Q: What does HSE give for D019 Mg3Y?
A: The mean atomic volume is 25.2 Å³ per atom.